Computed values

| crystal | symmetry | system | experiment | method | result |
|---|---|---|---|---|---|
| KBiNb2O6 | P4/mmm | at 5 GPa | - | GGA-PBE | lattice parameter along the a axis 4.001 angstrom; unit cell dimension c 8.082 angstrom; density 6.801 g/cm³; nearest-neighbor distance averaged over all atoms 2.165 angstrom; distance from bismuth to the closest atom in its first coordination shell 2.823 angstrom; longest Bi–X distance (X = first-shell neighbor) 2.829 angstrom |
| NbZrHfSe6 | - | sheet | - | GGA-PBE | lattice parameter along the a axis 6.368 angstrom; nearest-neighbor distance averaged over all atoms 2.647 angstrom; vertical height h between the lowest and highest atoms 3.234 angstrom; distance from zirconium to the closest atom in its first coordination shell 2.697 angstrom; longest Zr–X distance (X = first-shell neighbor) 2.697 angstrom |
| TaSi5C6 | #156 | - | - | GGA-PBEsol | lattice parameter along the a axis 3.115 angstrom; unit cell dimension c 15.64 angstrom; density 4.971 g/cm³; nearest-neighbor distance averaged over all atoms 1.908 angstrom |
| VO | R-3m | - | VO (rock-salt, Fm-3m): density = 5.758 g/cm³ (287 K) | GGA-PBE | lattice parameter along the a axis 3.184 angstrom; unit cell dimension c 6.595 angstrom; density 5.759 g/cm³; nearest-neighbor distance averaged over all atoms 2.142 angstrom; distance from oxygen to the closest atom in its first coordination shell 2.142 angstrom; longest O–X distance (X = first-shell neighbor) 2.142 angstrom |
| MnAl4 | #166 | at 4.5 GPa | MnAl4 (phase not stated) at ambient pressure: density = 3.624 g/cm³ (X-ray) | GGA-PBE | lattice parameter along the a axis 2.747 angstrom; unit cell dimension c 33.26 angstrom; density 3.733 g/cm³; nearest-neighbor distance averaged over all atoms 2.629 angstrom; average nearest-neighbor distance at the 12-coordinate Al site 2.760 angstrom |
| Ge2C3 | #160 | - | - | rVV10 | lattice parameter along the a axis 2.921 angstrom; unit cell dimension c 47.33 angstrom; density 5.165 g/cm³; nearest-neighbor distance averaged over all atoms 1.804 angstrom; distance from germanium to the closest atom in its first coordination shell 1.874 angstrom; longest Ge–X distance (X = first-shell neighbor) 2.555 angstrom |
| In5PAs2Sb2 | #160 | -1% biaxial strain in the (0001) plane | - | GGA-PBE | lattice parameter along the a axis 4.425 angstrom; unit cell dimension c 55.19 angstrom; density 5.315 g/cm³; nearest-neighbor distance averaged over all atoms 2.694 angstrom; distance from phosphorus to the closest atom in its first coordination shell 2.578 angstrom; longest P–X distance (X = first-shell neighbor) 2.665 angstrom |
| NbIr2BiS8 | #31 | +2% biaxial strain in the (001) plane | - | r2SCAN+D3(BJ) | lattice parameter along the a axis 3.642 angstrom; b 12.29 angstrom; unit cell dimension c 11.26 angstrom; density 6.214 g/cm³; nearest-neighbor distance averaged over all atoms 2.423 angstrom; distance from sulfur to the closest atom in its first coordination shell 2.309 angstrom |